First-principles data

HSE06 ΔSCF on r2SCAN+rVV10 geometries run on bare monoclinic HfO2(001), surface Hf atom (bonded to 6 O, and to O of the adsorbate; 1.1 Å below the adsorbate-free surface's top heavy atom) beside reacted acetylacetone (enol) (split into C5H7O2 (on Hf) and H (on O)), coverage 0.95 per nm² (remark: its lab check passed, but had no case like this; the surface is metastable, as it has a lower form; other products may be lower; less sure for a transition metal in a compound) finished: core-level Hf 4f7/2 binding-energy shift (relative to the substrate's own line) = -0.04 eV
PBEsol ΔSCF on r2SCAN+rVV10 geometries run on low-cristobalite SiO₂ (101) facet terminated by single silanols at 4.9/nm², Hf atom (in C6H19AlHfN3O2; bonded to O and 3 N) of the adsorbed product of the step Al-O-H* + Hf(NMe2)4 → Al-O-Hf(NMe2)3* + HNMe2 (earlier: AlMe3 monomer binds at O-H and loses Me as CH4, then H2O replaces the grafted group's Me with OH, releasing CH4 (twice)), coverage 0.61 per nm² (remark: not checked against measurements; the product may have lower forms; less sure for a transition metal in a compound) finished: core-level Hf 4f7/2 binding-energy shift (relative to Hf bonded to 4 N in gaseous Hf(NMe2)4) = 0.61 eV